Simulation summary

Compound, Case, Functional, Remark, Initial-state Bader charge of O (no core hole) [e], max–min spread in initial-state O 1s chemical shifts among like atoms [eV]
low-cristobalite SiO2 (101) facet terminated by single silanols at 4.9/nm², "O atom (in C7H9MgO3; bonded to C and O; one of 2 alike) of the adsorbed product of the step O-Mg(EtCp)* + O3 → O-Mg(EtCpO3)* (earlier: Mg(EtCp)2 binds at O-H and loses EtCp as EtCpH), coverage = 0.61/nm2", r2SCAN on r2SCAN+rVV10 geometries, the product may have lower forms, -0.55, 0.06